Computed values

transition-state theory on r2SCAN+rVV10 run on amorphous SiO2 with 4.1 OH per nm², reaction AlMe3 → AlC2H6* + CH3* (AlMe3 = trimethylaluminium), 1.45 nm² cell, gas at 10 Pa (remark: this method missed its lab check on sticking probabilities; one patch of a glass that a learned potential made; the slab has a lower form; with estimated vibrations) finished: log10 of the attempt frequency for reaction from the adsorbed state in s⁻¹ at 250 °C = 12.9, log10(k/s⁻¹) from the adsorbed state at 250 °C = -12.7
LAK on r2SCAN geometries run on amorphous InGaZnO4, O atom (bonded to 1 In, 1 Ga and 1 Zn; 2.75 Å from the defect) at an O vacancy holding one H (charge -1; as H on metal; the missing O was bonded to 2 Ga and 1 Zn; nearest metals Zn at 1.6 Å, Ga at 1.8 Å, Ga at 1.9 Å, Zn at 3.2 Å and In at 3.3 Å) (remark: such values missed their lab check; a learned potential made the glass; it may ionize in a larger cell; metals trap two of the electrons, and in HSE06 such forms are almost never as stable as charge +1) finished: ¹⁷O C_Q = 4.29 MHz
RPBE//rev-vdW-DF2 run on reaction Ru(PhEt)(chd)* → Ru(cyclo[C(CHCH3)CHCHCHCHCH])(chd)* + H* on Ru(0001) precovered with 3.8 NH per nm², 1.59 nm² cell, PhEt: ethylbenzene, chd: 1,3-cyclohexadiene (remark: any barrier to entering the layer is left out) finished: transition-state energy relative to the gas-phase reactant = 1.74 eV
HSE run on orthorhombic HfO2 (space group Pca21, orthorhombic), Si dopant on a Hf site complexed with a C dopant on an O site, charge-state-specific ground-state geometry (remark: not checked against measurements) finished: change in charged-state formation energy at EF = VBM, q = -2, hydrostatic ΔV/V = -1.5% = 90 meV, change in charged-state formation energy at EF = VBM, q = -2, hydrostatic ΔV/V = +1.5% = -89 meV, change in defect formation energy at -2% biaxial strain in the (001) plane for charge state -2, with the Fermi level at the VBM = -41 meV, change in defect formation energy at +2% biaxial strain in the (001) plane for charge state -2, with the Fermi level at the VBM = -127 meV, ΔEf (q = -2, EF = E_VBM) at -1% strain under uniaxial stress along [100] = -61 meV, ΔEf (q = -2, EF = E_VBM) at +1% strain under uniaxial stress along [100] = 52 meV
r²SCAN run on nitrogen at the Σ9 (221)[1-10] symmetric tilt grain boundary in bcc molybdenum, area per solute atom of 0.89 nm² (remark: only its sign was checked against measurements) finished: effect of solute on work of separation, per solute atom, Rice-Wang (positive = cohesion-enhancing, negative = embrittling), ground-state solute site on either fracture surface = -0.02 eV, change in work of separation per unit area (solute at its most stable site on either fracture surface) = 0.00 J/m^2
r2SCAN ΔSCF on r2SCAN+rVV10 geometries run on unpassivated silicon (100) in the p(2×2) tilted-dimer structure, C atom (bonded to O and Co, and to Si of the surface) of intact adsorbed Co(CO)3(NO), adsorption density 0.85 nm⁻² (remark: its lab check passed, but had no case like this; less sure, as electrons probably drifted into a level that the hole pulls down) finished: EB(C 1s) (adsorbate-free surface E_vac = 0, calibrated to one experimental line) = 291.17 eV